Simulation summary

Q: What does PBEsol give for MoSTe in Imma, #74?
A: The enthalpy of formation is -0.14 eV per atom.

Task: estimate the r2SCAN+D3(BJ) result for S in P2<sub>1</sub>/c, #14 (-1.2% strain applied along the [001] axis).
Answer: effective mass of electrons 0.81 m_0

Q: What does LDA give for Cl<sub>4</sub>Cs<sub>2</sub>I<sub>2</sub>Nb in I4/mmm, #139?
A: The volume is 30.9 Å³ per atom.

Q: What does DSH give for F<sub>4</sub>RbSb in C2, #5?
A: The calculated E<sub>g</sub> is 8.09 eV.

Q: What does TM give for S<sub>3</sub>SrV in Pm-3m, #221 (keeping the SrSiS<sub>3</sub> lattice)?
A: The magnetization M is 0.18 μB per atom.

Task: estimate the LDA result for CdTa in Cmme, #67.
Answer: density of states within about 0.2 eV of the Fermi energy 0.517 states/eV per atom and Fermi-surface average of v<sub>F</sub> 4.957 10⁵ m/s

Q: What does rVV10 give for C<sub>6</sub>H<sub>3</sub>Cl<sub>3</sub> in C2/c, #15?
A: The harmonic average of the effective mass of holes over crystal directions is 1.826 m_0.

Task: estimate the TPSS result for Pb<sub>5</sub>SeSnTe<sub>5</sub> in Cm, #8 (remark: doubtful: it includes the strain energy of another functional's geometry).
Answer: enthalpy of formation -0.41 eV per atom